Calculated properties

formula	space group	system	theory	density of states within about 0.2 eV of the Fermi energy [states/eV per atom]
Ni3Sn2Bi2	Cm	+3% uniaxial strain along [100]	r2SCAN+rVV10	0.424